Simulation summary

Crystal  System  Functional  Remark  ⟨d_NN⟩ around I [Å]  Distance from I to its closest neighboring atom [Å]  Longest bond distance from I to its first coordination shell [Å]  Distance of I from the ideal lattice position [Å]  Mean radius R_1 of the replaced atom's first coordination shell in the dopant-free host [Å]
In2O3 (Ia-3) with I on 4.17% of the O sites (1.9×10²¹ cm⁻³)  periodic array of neutral dopants, at the undoped r2SCAN lattice, site symmetry 1  r2SCAN meta-GGA  not checked against measurements  2.680  2.557  2.803  0.43  2.188